formula, symmetry, system, theory, result
GaSb, "F4̄3m, cubic", "knocked-on gallium atom, bonded to 4 Sb, 144-atom cell at 0 K, kicked along [0.27 -0.77 1], 48° from pointing at a bonded neighbour, on a line that passes 1.1 Å from the Ga atom 4.2 Å ahead", r2SCAN molecular dynamics, greatest kinetic energy of any other atom (after a recoil of 6.91 eV) 1.2 eV; greatest kinetic energy of any other atom (after a recoil of 7.57 eV) 0.7 eV; greatest kinetic energy of any other atom (after a recoil of 8.29 eV) 0.8 eV
AlAs, "F4̄3m, cubic", "knocked-on aluminum atom, bonded to 4 As, 144-atom cell at 0 K, kicked along [-1 1 0.2], 43° from pointing at a bonded neighbour, on a line that passes 0.6 Å from the Al atom 4.0 Å ahead", r2SCAN molecular dynamics, greatest kinetic energy of any other atom (after a recoil of 6.91 eV) 1.3 eV; greatest kinetic energy of any other atom (after a recoil of 8.29 eV) 1.2 eV; greatest kinetic energy of any other atom (after a recoil of 9.95 eV) 2.3 eV; greatest kinetic energy of any other atom (after a recoil of 10.9 eV) 1.1 eV; greatest kinetic energy of any other atom (after a recoil of 11.9 eV) 1.1 eV